First-principles data

a shorted capacitor of polar (Pca21) Hf0.5Zr0.5O2 (001) between Ti-ended TiN(111) electrodes, 8 cation planes thick, ordered alloy, rock-salt TiN strained to fit the film, abrupt single-domain model, polarization counted from cubic fluorite, with W in place of all the outermost cations and 1 O added for each outermost cation at its top interface | RPBE on r2SCAN+rVV10 geometries (remark: not checked against measurements; sensitive to spin; such voltages were far off in lab checks, mostly with the wrong sign) | built-in voltage (top electron barrier minus bottom, at zero displacement field): 1.51 V